Simulation summary

AuNb$_{3}$ (space group No. 223), La-for-Nb substitution (LaNb), 4.17% La doping / optB88-vdW / DOS near E$_{F}$ (about ±0.4 eV) 1.086 states/eV per atom